clean W(110) surface, CF3COOH adsorbed, simulation cell cross-section 1.13 nm² | rev-vdW-DF2//r²SCAN+rVV10 (remark: this method missed its lab check on desorption) | molecular adsorption energy (negative if bound) -2.15 eV
clean (001) surface of C54-TiSi2, tricarbonyl(trimethylenemethane)ruthenium adsorbed on a full inhibitor layer of pyridine (bound by pyridine → C5H4N* + H*; 3.8 per nm²), less one molecule per cell,, simulation cell cross-section 1.57 nm² | r²SCAN+rVV10 (remark: not checked against measurements; the slab has a lower form) | molecular adsorption energy (negative if bound) -0.66 eV
disordered RuO2 layer on Ru(0001), with 3.8 OH per nm² (a model of ruthenium's native oxide), tricarbonyl(trimethylenemethane)ruthenium adsorbed on a full inhibitor layer of aniline (bound by aniline + OH* → C6H6N* + H2O; 3.8 per nm²), 1.57 nm² cell | r²SCAN+rVV10 (remark: not checked against measurements; one patch of a glass that a learned potential made) | molecular adsorption energy (negative if bound) -0.53 eV
amorphous Si3N4 film surface with NH2 and NH site densities of 4.3 and 4.3 nm⁻², respectively, W(CO)6 adsorbed, simulation cell cross-section 1.16 nm² | rev-vdW-DF2//r²SCAN+rVV10 (remark: not checked against measurements; one patch of a glass that a learned potential made; the slab has a lower form) | molecular adsorption energy (negative if bound) -0.47 eV
clean Ru(0001) surface, tetrakis(ethylmethylamido)hafnium adsorbed on a full inhibitor layer of pyridine (bound by pyridine → pyridine*; 2.5 per nm²), less one molecule per cell,, simulation cell cross-section 1.57 nm² | rev-vdW-DF2//r²SCAN+rVV10 (remark: not checked against measurements) | molecular adsorption energy (negative if bound) -1.10 eV
clean Mo(110) surface, (dimethylamino)dimethyl(octyl)silane adsorbed, simulation cell cross-section 1.54 nm² | r²SCAN+rVV10 (remark: crowded by its periodic images) | molecular adsorption energy (negative if bound) -2.14 eV
clean Co(0001) surface, HfCl4 adsorbed on a full inhibitor layer of ethanol (bound by EtOH → C2H5O* + ½ H2; 5.4 per nm²), simulation cell cross-section 1.47 nm² | r²SCAN+rVV10 (remark: not checked against measurements; it binds more strongly between the inhibitors) | molecular adsorption energy (negative if bound) -0.38 eV
non-crystalline SiO2 with 4.1 surface OH groups per square nanometer, tricarbonyl(cycloheptatriene)molybdenum adsorbed on a full inhibitor layer of (dimethylamino)trimethylsilane (bound by SiMe3(NMe2) + H* → SiC3H9* + C2H7N; 2.8 per nm²), simulation cell cross-section 1.45 nm² | rev-vdW-DF2//r²SCAN+rVV10 (remark: not checked against measurements; one patch of a glass that a learned potential made; the slab has a lower form) | molecular adsorption energy (negative if bound) -0.53 eV